Simulation summary

Q: What does DFT (r2SCAN) give for hcp-Ti symmetric tilt GB, GB plane (11-27), tilt axis [1-100] (remark: not checked against measurements)?
A: The work of cleaving the perfect crystal on the boundary's planes is 4.15 J/m².

Q: What does DFT (r2SCAN) give for the Σ29 (520)[001] symmetric tilt grain boundary in fluorite CoSi2 (remark: not checked against measurements)?
A: The work of cleaving the perfect crystal on the boundary's planes is 4.67 J/m².

Task: estimate the DFT (r2SCAN) result for the (21-32) twin in hcp Hf (remark: not checked against measurements).
Answer: work of cleaving the perfect crystal on the boundary's planes 4.20 J/m²

Task: estimate the DFT (r2SCAN) result for the (103) twin boundary in monoclinic HfO2 (remark: not checked against measurements).
Answer: work of cleaving the perfect crystal on the boundary's planes 4.38 J/m²